Computed values

- BeHg3TeS3 (space group R3m), -0.8% uniaxial strain along [1-100]: HSE06 hybrid DFT average strain perpendicular to the loading direction 0.254 %
- Fe9Ge (space group C2/m), at 20 GPa: HISS calculated energy band gap 0.0 eV